Simulation summary

Task: estimate the DFT-PBEsol result for ordered NaBr0.5Cl0.5 in P4/mmm, No. 123 (3 + 3 superlattice).
Answer: volume per atom 24.0 Å³/atom

Task: estimate the PET-OMAD-S (machine-learned potential) result for Ag2GaBSe4 in I-4, No. 82 (remark: without LO-TO splitting).
Answer: top zone-centre optical mode 536 cm-1

Q: What does PET-OMat-S (machine-learned potential) give for AlB2P2As in I-4m2, No. 119?
A: The formation energy from the elements is -0.18 eV atom⁻¹.

Task: estimate the DFT (LDA) result for Al3AsSb2 in Imm2, No. 44.
Answer: polycrystalline longitudinal sound velocity 5.072 km s⁻¹, polycrystalline transverse sound velocity 2.890 km s⁻¹ and θ_D from elastic constants 321.9 K

Q: What does rVV10 give for In2Bi2Se5 in P-3m1 (-1.5% biaxial strain in the (0001) plane)?
A: The E_strained − E_unstrained is 3.126 meV atom⁻¹ and the average in-plane normal stress (+ tensile, − compressive) is -1.101 GPa.

Q: What does rVV10 give for Sn2GeS2Se4 in P3m1?
A: The volume per atom is 24.7 Å³/atom.

Measurements on AgAlO2 (R-3m) find a = 2.89, c = 18.27 Å.
Task: estimate the DFT (r2SCAN) result for delafossite AgAlO2 in R-3m, No. 166.
Answer: a-axis length 2.879 angstrom, cell length c 18.38 angstrom, theoretical density 6.298 g/cc and mean nearest-neighbour distance 1.965 angstrom

Q: What does SevenNet-0 (machine-learned potential) give for ZnYScAl in F-43m, No. 216?
A: The formation energy from the elements is -0.42 eV atom⁻¹.

Task: estimate the DFT (LDA) result for Cs2AgAuTe2 in P-6m2, No. 187 (+0.5% uniaxial strain along [0001]).
Answer: volume per atom 34.4 Å³/atom

Q: What does GAM give for La2YO3 in P-3m1, No. 164?
A: The formation energy from the elements is -2.42 eV atom⁻¹.

Q: What does DFT-PBEsol give for HfPd2Cu in I4/mmm, No. 139?
A: The volume per atom is 15.0 Å³/atom.

Q: What does DFT-PBEsol give for TiAu4 in I4/m, No. 87 (+0.8% biaxial strain in the (110) plane)?
A: The volume per atom is 16.6 Å³/atom.

Q: What does DFT-PBEsol give for SrAg5 in F-43m, No. 216?
A: The resistivity ρ at 300 K is 16.6 μΩ-cm.

Q: What does hybrid DFT (HSE06) give for B7N5P2 in I-4m2?
A: The calculated minimum vertical band gap is 2.007 eV.

As measured, Zr2Cu3 (amorphous) has a Debye temperature of 230 K (calorimetric).
Q: What does MACE-MPA-0 (machine-learned potential) give for Zr2Cu3 in P4/nmm, No. 129?
A: The elastic stiffness c44 is 51.26 GPa, the isotropic Poisson ratio (VRH) is 0.360, the polycrystalline longitudinal sound velocity is 4.598 km s⁻¹, the polycrystalline transverse sound velocity is 2.149 km s⁻¹ and the θ_D from elastic constants is 283.5 K.

Task: estimate the hybrid DFT (HSE06) result for hexagonal WC in P-6m2 (+4.5% shear strain between [0001] and [11-20]).
Answer: softest optical mode frequency at q = 0 (negative if unstable) 547.6 cm-1

Task: estimate the DFT-PBEsol result for V2CSn in P63/mmc (on the lattice of V2CGe).
Answer: phonon-limited basal-plane resistivity at 300 K 14.74 μΩ-cm, ρ_ph(300 K) along c 25.82 μΩ-cm, λ_ep 0.348 and mean free path of electrons at 300 K 6.483 nm

Q: What does DFT (LDA) give for ordered ZnSe0.5Te0.5 in P-4m2, No. 115?
A: The volume per atom is 24.0 Å³/atom.

Task: estimate the hybrid DFT (HSE06) result for CoPdAgIn in Pmmm, No. 47 (on the lattice of PtPdAgIn).
Answer: density of states within about 0.2 eV of the Fermi energy 0.314 states/eV per atom, spin polarization near the Fermi level -1.45 % and largest on-site spin moment 2.062 μ_B

Task: estimate the DFT (r2SCAN) result for CeIrSi3 in I4mm, No. 107.
Answer: density of states within about 0.2 eV of the Fermi energy 0.468 states/eV per atom and spin polarization near the Fermi level 35.58 %

Task: estimate the DFT (r2SCAN) result for Ce3AlN in Pm-3m (remark: doubtful).
Answer: formation energy from the elements -0.88 eV atom⁻¹

Q: What does DFT-PBEsol give for MoSi2-type Au2Al (+3% biaxial strain in the (110) plane) (remark: without LO-TO splitting)?
A: The top zone-centre optical mode is 249 cm-1.

Q: What does PET-OMat-S (machine-learned potential) give for NiCu2Sn2 in P-6m2, No. 187?
A: The volume per atom is 16.7 Å³/atom.

Task: estimate the DFT (r2SCAN) result for Ag2B in P-3m1, No. 164.
Answer: theoretical density 8.912 g/cc, mean nearest-neighbour distance 2.424 angstrom, a-axis length 2.965 angstrom, cell length c 11.09 angstrom and d_avg (Ag site to first-shell neighbours) 2.843 angstrom

Task: estimate the PET-MAD-S 1.6 (machine-learned potential) result for Cd2Hg2SeS2Te in Pm, No. 6.
Answer: polycrystalline transverse sound velocity 1.456 km s⁻¹ and θ_D from elastic constants 159.4 K

Q: What does PET-MAD-S 1.6 (machine-learned potential) give for InGaAsSb in R3m, No. 160?
A: The volume per atom is 28.7 Å³/atom.

Q: What does DFT-PBEsol give for Cu2HgTiSSe3 in Cm, No. 8 (+1.5% shear strain between [001] and [010]) (remark: without LO-TO splitting)?
A: The top zone-centre optical mode is 393 cm-1.

Q: What does DFT (r2SCAN) give for Sc2Ti3N4 in P-3m1, No. 164?
A: The theoretical density is 4.764 g/cc, the mean nearest-neighbour distance is 2.135 angstrom, the a-axis length is 3.064 angstrom, the cell length c is 12.41 angstrom and the d_avg (Ti site to first-shell neighbours) is 2.112 angstrom.

Q: What does hybrid DFT (HSE06) give for Cu2SiSeTe2 in Cmc2_1, No. 36?
A: The calculated VBM–CBM gap is 1.01 eV.

Q: What does PET-OMAD-S (machine-learned potential) give for LuMo5 in P4/mmm, No. 123 (-0.5% uniaxial strain along [100])?
A: The softest optical mode frequency at q = 0 (negative if unstable) is 75.92 cm-1.

Q: What does rev-vdW-DF2 give for In2Ga3Sb3As2 in R3m, No. 160?
A: The volume per atom is 30.1 Å³/atom.

When Ni0.75Pt0.25 (alloy) is measured, the saturation moment per atom is 0.44 μB.
Q: What does vdW-DF2 give for PtNi3 in R-3m, No. 166?
A: The magnetization M is 0.56 μB/atom.